Formula; Case; Functional; Remark; log10 of the equilibrium fractional coverage by the intact molecule at 250 °C, ignoring reactions
amorphous HfO2 with 6.7 OH/nm²; "trichloro(cyclopentadienyl)hafnium adsorbed on a full inhibitor layer of acetylacetone (enol) (bound by Hacac + OH* → C5H7O2* + H2O; 3.3 per nm²), less one molecule per cell,, 1.19 nm² slab cell, gas phase at 10 Pa"; transition-state theory on r²SCAN+rVV10; "not checked against measurements; one patch of a glass that a learned potential made; with estimated vibrations"; -9.9